First-principles data

With RPA@r2SCAN, we obtain for ordered Sr0.75Ca0.25O (space group Pm-3m, No. 221) an enthalpy of formation of -3.05 eV/atom.